Computed values

Within PBEsol on HSE06 geometries, a Cr atom occupying a Zr lattice site (CrZr) in monoclinic zirconium oxide (charge 0, spin 1, about C1 symmetry, nucleus: O with 1 Cr at 1.79 Å and 2 Zr at 2.25 to 2.27 Å, 1.79 Å from the atom with the most spin) is found to have a ¹⁷O isotropic hyperfine coupling constant of 3.94 MHz, a ¹⁷O anisotropic HFCC A<sub>aniso</sub> (A∥ = A<sub>iso</sub> + 2A_aniso) of -6.46 MHz, a ¹⁷O NQCC of 3.10 MHz and a spin density integrated over the atom's Voronoi cell of -0.022 electrons.

Within r²SCAN on HSE06 geometries, Ti on Mg's site next to interstitial H in MgO in Fm-3m (charge 0, spin 1/2, about Cs symmetry, nucleus: O with 5 Mg at 2.11 to 2.12 Å and 1 Ti at 2.18 Å, 2.18 Å from the atom with the most spin) (remark: in a test radical the isotropic part was over 25% off the all-electron value) is found to have a ¹⁷O isotropic hyperfine coupling constant of -1.43 MHz and a ¹⁷O anisotropic HFCC A<sub>aniso</sub> (A∥ = A<sub>iso</sub> + 2A_aniso) of -2.40 MHz.

Within B3LYP-D4/C-PCM, the Hf(OSiH<sub>3</sub>)<sub>2</sub>(OH)-OSiH<sub>3</sub> cluster (model of a silicate of Hf) at the second transition state of aqueous Hf-O cleavage by HCl (3 further explicit waters, etchant at 1 mol/L, its parts already together, a path on which the metal first binds the new group; at this point: 2 H transfers) is found to have a Hf–O distance to the leaving group of 2.198 Å and an absolute value of the imaginary frequency of 572 cm-1.

gaseous SbH(tBu)2⁺ (doublet, cation of: bis(tert-butyl)hydridoantimony) was studied in ωB97X-D3(BJ), where its distance from the antimony centre to a ligand hydrogen atom equals 1.688 Å, its distance from the antimony centre to a ligand carbon atom equals 2.165 Å, its angle C-Sb-C equals 119 deg and its C–Sb–H interatomic angle equals 105 deg.

Au on B's site in cubic BAs in F-43m was studied in DD-RSH-CAM, where its zero-phonon transition energy for hole capture by the q = -1 defect equals 0.97 eV, its lattice relaxation energy for hole capture by the -1 charge state equals 0.10 eV, its mean phonon energy E<sub>ph</sub> for capture of a hole by the -1 charge state equals 68 meV, its Huang–Rhys factor S (lower bound, hole capture, q = -1) equals 1.5, its classical activation energy for non-radiative capture of a hole by the defect with charge -1 equals 1.82 eV and its free-to-bound emission peak (radiative hole capture, initial q = -1) equals 0.87 eV.

Within HSE, a Rh atom occupying a Sn lattice site (RhSn) in rutile tin(IV) oxide in P4<sub>2</sub>/mnm (charge 0, spin 1/2, about D2h symmetry, nucleus: Sn with 6 O at 2.06 to 2.07 Å, 3.18 Å from the atom with the most spin, mean of 2 alike) (remark: the isotropic part lacks core polarization) is found to have a ¹¹⁹Sn isotropic hyperfine parameter of 34.5 MHz and an axial component b of the tin-119 hyperfine tensor (A∥ = A<sub>iso</sub> + 2b) of -0.64 MHz.

Within rev-vdW-DF2, the reaction Rh(MeCp)(chd)* → Rh(MeCp)* + chd* on Rh(111) precovered with 10.2 H per nm² (1.57 nm² cell, chd: 1,3-cyclohexadiene) (remark: the saddle is mainly another motion than the bond's breaking) is found to have a breaking Rh-C bond distance at the TS of 2.19 Å, a ν‡ (magnitude of the imaginary frequency, fixed slab) of 108 cm-1, a q<sub>ads</sub>(TS), net Bader charge of 0.32 e and a ZPE correction to the forward barrier of -0.10 eV.

Within harmonic transition-state theory on r²SCAN+rVV10//rev-vdW-DF2, the decomposition of surface-bound SiHCl<sub>3</sub> to surface-bound SiHCl<sub>2</sub> and Cl on Si-terminated IrSi(011) (b < a < c) bearing an Ir precoverage of 19.1 per nm² (1.57 nm² surface supercell) (remark: the same calculation in rev-vdW-DF2 missed its lab check on clean surfaces' barriers; the surface itself rearranges; the saddle is mainly another motion than the bond's breaking) is found to have a log10 of the probability of reaction per surface impingement from the gas at 300 °C of 0.0.

Within r²SCAN-D4/SMD//B3LYP-D4, the reaction of HBr with MoO<sub>2</sub>(OH)–OMoO<sub>2</sub>OH (model compound for MoO<sub>3</sub>) that cleaves the Mo–O linkage in aqueous solution (3 more waters included explicitly, 1 mol dm⁻³ etchant with its components already associated, metal first takes up the new ligand) (remark: this method missed its lab check; includes the metal's uptake of water; the metal may hold too few waters; forms with a further bridge, which can be much lower, were left out) is found to have a relative free energy of the pre-cleavage intermediate carrying a new non-aqua ligand on the metal (25 °C, sum of isolated reactants set to zero) of -2.5 kJ/mol and a G(product complex) − G(separated reactants) at 25 °C of 18.7 kJ/mol.

A Re atom occupying a Ti lattice site (ReTi) in rutile (titanium(IV) oxide) (total magnetic moment 0 μB for q = +3 and 1 μB for q = +2) was studied in r²SCAN + one-dimensional multiphonon theory with HSE06 coupling (remark: depends on the cell's size; the host also self-traps holes; other routes probably dominate; such values missed their lab check badly, and real capture can be far faster), where its hole capture cross-section σ<sub>p</sub> at 300 K via direct multiphonon emission, defect charge q = +2 before capture equals 8.4e-19 cm².

Within r²SCAN, Sn diffusion by exchange with a vacancy in Nb<sub>2</sub>N (niobium subnitride) in P-31m (substitutional on the Nb site, paired with V_Nb) (remark: not checked against measurements; activation energies built on it missed their lab check) is found to have an activation energy for migration within the (001) plane of 3.52 eV, an E<sub>m</sub> (3D), upper bound of 3.96 eV and a highest transition-state energy among the impurity hops, referenced to the ground-state impurity–vacancy complex of 1.11 eV.

Within HSE, Si on Te's site in trigonal Te in P3121 (remark: an unsure finite-size correction; not converged with the cell's size; spin-orbit coupling matters here, and is left out; this method missed its lab check) is found to have a trap depth E<sub>c</sub> − E<sub>t</sub> (0/2−) of 0.52 eV.